Calculated properties

At the HSE06-D3(BJ)//r2SCAN+rVV10 with a CCSD(T) cluster correction level, the reaction GeH2* → Ge* + H2(g) (elimination from an adsorbed fragment; the group's H leaves with one of its own H atoms) bridging the two atoms of one dimer (Ge and Ge) on hydrogen-passivated (2×1) reconstruction of the germanium (001) surface, outside the reaction site (surface cell area 2.56 nm²) (remark: not checked against measurements; the surface rearranged as it relaxed) shows an activation energy of 1.24 eV and a reverse activation energy from the adsorbed products of 0.70 eV. According to HSE06-D3(BJ)//r2SCAN+rVV10, the reaction Cl* + H* → HCl(g) (recombinative desorption) at two top atoms that face each other across a trough (In-Cl and N-H) on otherwise clean (10-10)-oriented InN surface (surface cell area 1.61 nm²) (remark: r2SCAN+rVV10 missed its lab check on barriers; no saddle was found) has an activation energy of 3.22 eV. According to RPBE//r2SCAN+rVV10, the reaction Ti(NMe2)4 → Ti(NMe2)3* + NMe2* (dissociative adsorption) on W(110), with half a layer of O in threefold hollows (2×1) (1.13 nm² cell) (remark: r2SCAN+rVV10 missed its lab check on barriers) has a surface reaction barrier from the adsorbed reactant, E_act of 0.18 eV, a transition state energy with respect to the isolated reactants of 2.00 eV, a ΔE‡_rev of 1.16 eV and an energetic span δE, max(Ej − Ei) with state j after state i of 2.00 eV. At the rev-vdW-DF2//r2SCAN+rVV10 level, the reaction O-Co(iPr-amd)* + NH3 → O-Co(NH2)* + HiPr-amd (co-reactant's ligand exchange; following O-H* + Co(iPr-amd)2 → O-Co(iPr-amd)* + HiPr-amd; the grafted Co is bonded to one O and one OH of the surface; iPr-amd = N,N'-diisopropylacetamidinato) on α-cristobalite SiO2(101) with 4.9 Q3 silanols (single Si-OH) per nm² (surface cell area 1.63 nm²) (remark: r2SCAN+rVV10 missed its lab check on barriers; a barrierless path may exist; the reference surface isn't in its lowest form; the reference surface relaxed to a lower form) shows a surface reaction barrier from the adsorbed reactant, E_act of 0.71 eV, a transition state energy with respect to the isolated reactants of -0.27 eV, a reverse activation energy from the adsorbed products of 0.29 eV and an Ea,overall incl. desorption (largest energy increase from any state to a later one) of 1.88 eV. According to ωB97M-V//r2SCAN+rVV10, the reaction OH* + AcOH → OAc* + H2O (surface group's replacement) on hydroxylated rutile-SnO2(110) carrying 4.7 terminal OH nm⁻² and 4.7 bridging OH nm⁻² (surface cell area 1.29 nm²) (remark: not checked against measurements; sensitive to the slab's thickness) has a surface reaction barrier from the adsorbed reactant, E_act of 1.06 eV, a transition state energy with respect to the isolated reactants of 0.35 eV and a reverse activation energy from the adsorbed products of 0.79 eV. According to rev-vdW-DF2//r2SCAN+rVV10, the etch step CH3Cl(g) → CH3 (on 1 O) + Cl (on 3 Y) (CH3Cl breaking its C-Cl bond) on clean bixbyite-type Y2O3(111) (1.94 nm² supercell) (remark: not checked against measurements; a lower path may exist) has an E(TS) − E(adsorbed reactants) of 1.31 eV, a barrier height relative to the separated reactants of 0.48 eV and a backward activation energy Ea,b of 3.43 eV. According to HSE06-D3(BJ)//r2SCAN+rVV10 with a ωB97M-V cluster correction, the reaction I* + H* → HI(g) (recombinative desorption) at two top atoms that face each other across a trough (Ge-I and Sn-H) on otherwise hydrogen-covered germanium (110) surface (surface cell area 1.36 nm²) (remark: r2SCAN+rVV10 missed its lab check on barriers; no saddle was found) has an activation energy of 2.83 eV. At the RPBE//r2SCAN+rVV10 level, the etch step (*Si)2SiH2 → the surface without it + SiH2(g) (SiH2 leaving; once the site has reacted with 1 H2) on (2×1)-reconstructed Si0.5Ge0.5(100) surface with each dimer atom terminated by one hydrogen atom (central Si, starting bonds to H/H/Si/Si = 1.49/1.49/2.35/2.35 Å, dissociation of the 2.35 Å bond, 1.22 nm² per cell) (remark: r2SCAN+rVV10 missed its lab check on barriers; no saddle was found; one random arrangement of the alloy) shows an activation energy of 3.82 eV. At the r2SCAN+rVV10 level, the etch step (*Si)3SiBr + HF(g) → (*Si)2SiBrF + *SiH (HF breaking the Si-Si back bond) on Br-terminated Si(111) (one Br per surface Si atom) (1.15 nm² supercell) (remark: this method missed its lab check on barriers; a higher saddle may lie on the way; other bonds change too) shows an E(TS) − E(adsorbed reactants) of 2.62 eV and a barrier height relative to the separated reactants of 2.41 eV. At the r2SCAN+rVV10 level, the reaction N-H* + Al(iBu)3 → N-Al(iBu)2* + isobutane (first ligand exchange) on β-Si3N4(0001) slab with 6.0 NH2 and 6.0 NH surface sites per nm² (1.50 nm² surface cell) (remark: this method missed its lab check on barriers) shows an E(TS) − E(adsorbed reactants) of 1.30 eV, an ETS relative to the separated reactants of -0.52 eV, a reverse activation energy relative to the adsorbed products of 1.36 eV and an overall ΔE‡ including the desorption step (greatest rise from any state to any that follows it) of 1.30 eV. At the ωB97M-V//r2SCAN+rVV10 level, the ligand transfer F* + SiCl4 → Cl* + SiFCl3, which hands Cl to a top Zr atom (originally bonded to 5 F and 3 O; already with 2 Cl in place of as many F) on fluorinated monoclinic ZrO2(-111) surface at a F coverage of 18.0 nm⁻² (surface unit cell of 1.33 nm²) (remark: r2SCAN+rVV10 missed its lab check on barriers; a higher saddle may lie on the way; a lower path may exist; the saddle may be that of another motion; the starting surface has a lower form; the surface is metastable, as it has a lower form) shows a forward activation barrier starting from the adsorbed reactant of 1.62 eV, a TS energy relative to separated reactants of 1.09 eV, a reverse activation energy from the adsorbed products of 1.24 eV and an Ea,overall (largest rise from any state to a later one, incl. desorption) of 1.62 eV. At the HSE06-D3(BJ)//r2SCAN+rVV10 level, the ligand transfer Cl* + Al(CH3)3 → CH3* + AlCl(CH3)2, which hands CH3 to a top La atom (originally bonded to 8 Cl) on (10-10) LaCl3 (surface unit cell of 1.96 nm²) (remark: r2SCAN+rVV10 missed its lab check on barriers; a lower path may exist) shows a forward activation barrier starting from the adsorbed reactant of 1.41 eV, a TS energy relative to separated reactants of 0.38 eV, a reverse activation energy from the adsorbed products of 0.08 eV and an Ea,overall (largest rise from any state to a later one, incl. desorption) of 2.08 eV. According to rev-vdW-DF2//r2SCAN+rVV10, the reaction SiH4 → SiH3* + H* (dissociative adsorption) on bare α-Al2O3(0001) (1.37 nm² surface cell) (remark: r2SCAN+rVV10 missed its lab check on barriers; other bonds change too) has an E(TS) − E(adsorbed reactants) of 0.28 eV, an ETS relative to the separated reactants of -0.22 eV and a barrier ΔE‡ to the back reaction of 1.91 eV. At the RPBE//r2SCAN+rVV10 level, the reaction PH2C(CH3)3(g) → PHC(CH3)3* + H* (dissociative adsorption; PHC(CH3)3 goes to the In atom and H to the As atom) at two bonded surface atoms (bare In and bare As) on bare InAs(110) (surface cell area 1.57 nm²) (remark: r2SCAN+rVV10 missed its lab check on barriers) shows a surface reaction barrier from the adsorbed reactant, E_act of 1.38 eV, a transition state energy with respect to the isolated reactants of 1.19 eV and a ΔE‡_rev of 0.88 eV. At the ωB97M-V//r2SCAN+rVV10 level, the reaction SiH4(g) → SiH3* + H* (dissociative adsorption) at two atoms of one trimer (bare As and bare As) on clean GaAs(111)B(2×2) slab (surface cell area 1.66 nm²) (remark: r2SCAN+rVV10 missed its lab check on barriers; a lower path may exist) shows a surface reaction barrier from the adsorbed reactant, E_act of 2.36 eV, a transition state energy with respect to the isolated reactants of 2.05 eV and an energetic span δE, max(Ej − Ei) with state j after state i of 2.36 eV. At the HSE06-D3(BJ)//r2SCAN+rVV10 with a ωB97M-V cluster correction level, the reaction C2H2(g) → C2H2* (addition to dangling bonds; one C atom bonds to the bare site) at a bare C atom on otherwise H-covered diamond(110) (a neighbouring C bears H, 1.07 nm² cell) (remark: r2SCAN+rVV10 missed its lab check on barriers) shows an E(TS) − E(adsorbed reactants) of 0.69 eV, an ETS relative to the separated reactants of 0.45 eV, a barrier ΔE‡ to the back reaction of 0.89 eV and an overall barrier height, max(Ej − Ei) over all states i and later states j of 0.69 eV.